Compound & Symmetry & Method & Average Bader charge of Sc [e] & Average Bader charge of Ti [e] & Average Bader charge of Ga [e] \\
\hline
Sc$_{2}$Ti$_{3}$Ga$_{4}$ & P2$_{1}$/c & DFT-r2SCAN & 1.51 & 1.15 & -1.61 \\